{"formula": "low-density non-crystalline SiO₂", "case": "one Cl2 molecule, at one supercell's bottleneck, ringed by 8 Si and 8 O atoms and centred 2.86 Å from the nearest atom of the empty host, with a closest Cl–O contact of 2.93 Å", "xc": "r2SCAN+rVV10", "remark": "the glass is a bond-switching model", "hop length [Å]": 2.5, "max net atomic shift over the hop (glass atoms only) [Å]": 0.2, "migration energy Em for that individual jump from its shallower side, computed with coarser settings [eV]": 0.06, "single-hop migration barrier from the deeper site (coarser settings) [eV]": 0.33}